Simulation summary

the reaction Ni(CH2CHCH2)Cp(g) + 8 NH3(g) → Ni(s) + 8 HCN(g) + 13 H2(g) was studied in r²SCAN+rVV10//rev-vdW-DF2 (remark: this method missed its lab check, putting depositions too far uphill), where its reaction energy without zero-point or thermal corrections equals 17.78 eV, its reaction Gibbs energy at 200 °C with all gaseous species at partial pressures of 1 bar equals 7.26 eV, its reaction Gibbs energy at 300 °C with all gaseous species at partial pressures of 1 bar equals 5.68 eV and its reaction Gibbs energy at 400 °C with all gaseous species at partial pressures of 1 bar equals 4.07 eV.
Within optB88-vdW//rev-vdW-DF2, the reaction Ir(C2H4)2Cp(g) + 9/4 H2O(g) → Ir(s) + 7/8 CpH(g) + 7/4 C2H4(g) + 9/8 CO2(g) + 21/8 H2(g) (remark: this method missed its lab check, putting depositions too far uphill) is found to have a reaction energy without zero-point or thermal corrections of 0.63 eV, a reaction Gibbs energy at 200 °C with all gaseous species at partial pressures of 1 bar of -1.91 eV, a reaction Gibbs energy at 300 °C with all gaseous species at partial pressures of 1 bar of -2.33 eV and a reaction Gibbs energy at 400 °C with all gaseous species at partial pressures of 1 bar of -2.74 eV.
the reaction HfF4(g) + 8 SiH3Cl(g) → HfSi2(s) + 4 SiCl2(g) + 2 SiF2(g) + 12 H2(g) was studied in RPBE//rev-vdW-DF2 (remark: this method missed its lab check, putting depositions too far uphill), where its reaction energy without zero-point or thermal corrections equals 8.22 eV, its reaction Gibbs energy at 200 °C with all gaseous species at partial pressures of 1 bar equals 2.42 eV, its reaction Gibbs energy at 300 °C with all gaseous species at partial pressures of 1 bar equals 1.35 eV and its reaction Gibbs energy at 400 °C with all gaseous species at partial pressures of 1 bar equals 0.26 eV.
the reaction Ru(dmbd)(CO)3(g) + 5 O3(g) → Ru(s) + 9 CO2(g) + 5 H2(g) (dmbd: 2,3-dimethylbutadiene) was studied in r²SCAN+rVV10//rev-vdW-DF2 (remark: this method missed its lab check, putting depositions too far uphill), where its reaction energy without zero-point or thermal corrections equals -38.01 eV, its reaction Gibbs energy at 200 °C with all gaseous species at partial pressures of 1 bar equals -43.25 eV, its reaction Gibbs energy at 300 °C with all gaseous species at partial pressures of 1 bar equals -44.21 eV and its reaction Gibbs energy at 400 °C with all gaseous species at partial pressures of 1 bar equals -45.16 eV.
the reaction 5 MoCl5(g) + 37/4 SiH2Cl2(g) → Mo5Si3(s) + 25/4 SiCl4(g) + 37/2 HCl(g) was studied in optB88-vdW//rev-vdW-DF2 (remark: this method missed its lab check, putting depositions too far uphill), where its reaction energy without zero-point or thermal corrections equals -3.02 eV, its reaction Gibbs energy at 200 °C with all gaseous species at partial pressures of 1 bar equals -8.46 eV, its reaction Gibbs energy at 300 °C with all gaseous species at partial pressures of 1 bar equals -9.52 eV and its reaction Gibbs energy at 400 °C with all gaseous species at partial pressures of 1 bar equals -10.59 eV.
Within rev-vdW-DF2, the reaction Sc(N(CH3)2)3(g) + 3/2 Si2Cl6(g) → ScSi(s) + 2 SiCl4(g) + 3 CH3NCH2(g) + H2(g) + HCl(g) (remark: this method missed its lab check, putting depositions too far uphill) is found to have a reaction energy without zero-point or thermal corrections of 3.41 eV, a reaction Gibbs energy at 200 °C with all gaseous species at partial pressures of 1 bar of 0.03 eV, a reaction Gibbs energy at 300 °C with all gaseous species at partial pressures of 1 bar of -0.56 eV and a reaction Gibbs energy at 400 °C with all gaseous species at partial pressures of 1 bar of -1.16 eV.
Within rev-vdW-DF2, the reaction CoCp(CO)2(g) + 2 SiH3CH3(g) → CoSi2(s) + CpH(g) + 2 CO(g) + 3/2 H2(g) + 2 CH4(g) (remark: this method missed its lab check, putting depositions too far uphill) is found to have a reaction energy without zero-point or thermal corrections of -0.53 eV, a reaction Gibbs energy at 200 °C with all gaseous species at partial pressures of 1 bar of -2.51 eV, a reaction Gibbs energy at 300 °C with all gaseous species at partial pressures of 1 bar of -2.91 eV and a reaction Gibbs energy at 400 °C with all gaseous species at partial pressures of 1 bar of -3.31 eV.
the reaction HfI4(g) + 1/2 H2(g) + NH3(g) → HfN(s) + 4 HI(g) was studied in r²SCAN+rVV10//rev-vdW-DF2 (remark: this method missed its lab check, putting depositions too far uphill), where its reaction energy without zero-point or thermal corrections equals 2.36 eV, its reaction Gibbs energy at 200 °C with all gaseous species at partial pressures of 1 bar equals 1.14 eV, its reaction Gibbs energy at 300 °C with all gaseous species at partial pressures of 1 bar equals 0.97 eV and its reaction Gibbs energy at 400 °C with all gaseous species at partial pressures of 1 bar equals 0.79 eV.